crystal	symmetry	case	theory	remark	result
InSb5Te9	Cm, No. 8	Br on the Te site (Br_Te) (site 4 of 9), Br doping level: 5.56%	r²SCAN+rVV10	-	calculated gap between filled and empty levels 0.000 eV
In4GaAl3Sb8	R3m, No. 160	Pb on the In site (Pb_In) (site 1 of 2), 1/8 substitution	HSE	-	calculated gap between filled and empty levels 0.000 eV
SnGe15	R3m, No. 160	neutral Ge vacancy (V_Ge) (site 5 of 15), 48-atom supercell	DFT-LDA	-	calculated gap between filled and empty levels 0.000 eV
Sc4Rh5In	P4/mmm, No. 123	neutral Rh vacancy (V_Rh) (next to 6 Rh and 8 Sc), 40-atom supercell	GGA-PBEsol	-	calculated gap between filled and empty levels 0.000 eV
alpha-V2O5	Pmmn	As substituting for O (2-fold site), 1 in 20	DD-PBE0	-	calculated gap between filled and empty levels 0.927 eV; net spin moment of the cell 5 μB; largest spin moment on one atom 1.018 μB
4H-SiC	P63mc	Ni substituting for Si (site 1 of 2), 25% Ni	HSE	-	calculated gap between filled and empty levels 0.000 eV
4H-germanium	-	substitutional Ru (Ru_Ge) (site 2 of 2), 1/32 substitution	HSE	-	calculated gap between filled and empty levels 0.198 eV
In8Al15GeAs20Sb4	P3m1, No. 156	-	GGA-PBEsol	doubtful: the moment doesn't fit the electron count, so bands are partly filled on this k-mesh	calculated gap between filled and empty levels 0.000 eV
GeSbF5	P1, No. 1	Sn on the Sb site (Sn_Sb) (site 2 of 2), 1/4 substitution	RS-DDH	-	calculated gap between filled and empty levels 2.932 eV; net spin moment of the cell 1 μB; largest spin moment on one atom 0.527 μB
ZrPdSi	Pnma	-	AM05	-	calculated gap between filled and empty levels 0.000 eV
In3Ga3As2Sb4	Pmm2, No. 25	B on the Ga site (B_Ga) (site 1 of 3), 1/6 substitution	r²SCAN	-	calculated gap between filled and empty levels 0.000 eV
WMo3S3Se5	Pm, No. 6	Sb on the Se site (Sb_Se) (site 4 of 5), 1/10 substitution	DD-r²SCANH	-	calculated gap between filled and empty levels 0.000 eV
SnGe9Si2	Cm, No. 8	-	r²SCAN	-	calculated gap between filled and empty levels 0.127 eV
LiNbO3-type zinc metagermanate	R3c, No. 161	B on the Ge site (B_Ge), 1/8 substitution	r²SCAN0	-	calculated gap between filled and empty levels 0.000 eV; net spin moment of the cell 1 μB; largest spin moment on one atom 0.184 μB
Cd3Hg3S2Te4	Pm, No. 6	Cl on the Te site (Cl_Te) (site 3 of 4), 1/8 substitution	r²SCAN	-	calculated gap between filled and empty levels 0.000 eV
In7GaP6As2	P3m1	Pb substituting for In (site 7 of 7), 1 in 21	MS0	-	calculated gap between filled and empty levels 0.000 eV